First-principles data

hexagonal Sc₂SbTe (P6₃/mmc, No. 194) by r²SCAN+rVV10 => reflection dip wavelength λ_dip 520 nm, dip reflectivity R_dip 33 %
monoclinic Y₄NBr₃Cl₂ (C2/m, No. 12) by r²SCAN+rVV10 => reflection dip wavelength λ_dip 580 nm, dip reflectivity R_dip 30 %
tetragonal Sc₃TaRu₄ (I4/mmm, No. 139) by r²SCAN => reflection dip wavelength λ_dip 420 nm, dip reflectivity R_dip 47 %
tetragonal Sc₂NiIn (P4/mmm, No. 123) by r²SCAN => reflection dip wavelength λ_dip 660 nm, dip reflectivity R_dip 40 %
tetragonal CaIrPN (P4/nmm, No. 129) by r²SCAN => reflection dip wavelength λ_dip 440 nm, dip reflectivity R_dip 23 %
orthorhombic La₃Ga₃Al₈ (Immm, No. 71) by r²SCAN => reflection dip wavelength λ_dip 490 nm, dip reflectivity R_dip 63 %
tetragonal Sr₂CaPt₄Ga₃ (P4̄m2, No. 115) by r²SCAN => reflection dip wavelength λ_dip 440 nm, dip reflectivity R_dip 36 %
orthorhombic Y₆Ag₅In (Cmmm, No. 65) by r²SCAN => reflection dip wavelength λ_dip 410 nm, dip reflectivity R_dip 32 %
tetragonal Y₄PTe₃ (I4/mmm, No. 139) by r²SCAN+rVV10 => reflection dip wavelength λ_dip 580 nm, dip reflectivity R_dip 13 %
orthorhombic Mg₃Ni₂In₇ (Cmmm, No. 65) by r²SCAN => reflection dip wavelength λ_dip 500 nm, dip reflectivity R_dip 69 %
orthorhombic HoRhSi (Pnma, No. 62) by r²SCAN => reflection dip wavelength λ_dip 630 nm, dip reflectivity R_dip 42 %
CaLaAu2 (Fm-3m) by r²SCAN => reflection dip wavelength λ_dip 440 nm, dip reflectivity R_dip 16 %
hexagonal LaMgPd (P6̄2m, No. 189) by r²SCAN => reflection dip wavelength λ_dip 400 nm, dip reflectivity R_dip 40 %
InNb6Te8 (P-6) by r²SCAN => reflection dip wavelength λ_dip 430 nm, dip reflectivity R_dip 42 %
PdPtBi4 (P4/mmm) by r²SCAN+rVV10 => reflection dip wavelength λ_dip 610 nm, dip reflectivity R_dip 54 %
orthorhombic MgZr₃As₄ (Cmmm, No. 65) by r²SCAN => reflection dip wavelength λ_dip 440 nm, dip reflectivity R_dip 34 %
tetragonal NbV₂Ga (P4/mmm, No. 123) by r²SCAN => reflection dip wavelength λ_dip 480 nm, dip reflectivity R_dip 49 %
rhombohedral NbVC₂ (R3̄m, No. 166) by r²SCAN => reflection dip wavelength λ_dip 620 nm, dip reflectivity R_dip 44 %
tetragonal HfRhAu (P4/nmm, No. 129) by r²SCAN => reflection dip wavelength λ_dip 630 nm, dip reflectivity R_dip 36 %
tetragonal Sc₂ZrZn₂ (P4/mbm, No. 127) by r²SCAN => reflection dip wavelength λ_dip 420 nm, dip reflectivity R_dip 39 %
tetragonal BiScNbO₆ (P4₂nm, No. 102) by r²SCAN => reflection dip wavelength λ_dip 480 nm, dip reflectivity R_dip 17 %
orthorhombic Ca₃GaGe₃ (Imm2, No. 44) by r²SCAN => reflection dip wavelength λ_dip 660 nm, dip reflectivity R_dip 32 %
orthorhombic ScMg₅ (Cmmm, No. 65) by r²SCAN => reflection dip wavelength λ_dip 740 nm, dip reflectivity R_dip 64 %
hexagonal Sr₂ZnGe₃ (P6₃/mmc, No. 194) by r²SCAN => reflection dip wavelength λ_dip 440 nm, dip reflectivity R_dip 44 %
rhombohedral SrCo₂Ga (R3̄m, No. 166) by r²SCAN => reflection dip wavelength λ_dip 510 nm, dip reflectivity R_dip 43 %
tetragonal Ba₂Au₄Ga₃Ge (P4̄m2, No. 115) by r²SCAN => reflection dip wavelength λ_dip 740 nm, dip reflectivity R_dip 62 %
orthorhombic BiSc₅Se₄ (Immm, No. 71) by r²SCAN => reflection dip wavelength λ_dip 530 nm, dip reflectivity R_dip 24 %
tetragonal Ba₂Pt₄ZnSb₃ (P4̄m2, No. 115) by r²SCAN => reflection dip wavelength λ_dip 710 nm, dip reflectivity R_dip 50 %
Fe2Co3Zn (Cmmm) by r²SCAN => reflection dip wavelength λ_dip 480 nm, dip reflectivity R_dip 53 %
CuNiRhS4 (Imma) by r²SCAN => reflection dip wavelength λ_dip 740 nm, dip reflectivity R_dip 39 %
trigonal Ti₃Ni₄Ga₂ (P3̄m1, No. 164) by r²SCAN => reflection dip wavelength λ_dip 630 nm, dip reflectivity R_dip 46 %
tetragonal Pd₆GaSe₂ (I4mm, No. 107) by r²SCAN => reflection dip wavelength λ_dip 500 nm, dip reflectivity R_dip 58 %